Computed values

formula; symmetry; measured; functional; hole mass (harmonic mean over directions) [m_e]; shear modulus (Hill average) [GPa]; Young's modulus (Hill average) [GPa]; Poisson's ratio (Hill average); longitudinal speed of sound in a polycrystal [km/s]
PbNb2O6; C2/m; "PbNb2O6 (Amm2): Young's modulus = 60 GPa (poled ceramic, along poling axis); PbNb2O6 (phase not stated): longitudinal speed of sound = 3300 m/s (ceramic)"; GGA-PBEsol; 0.721; 43.78; 113.9; 0.301; 5.001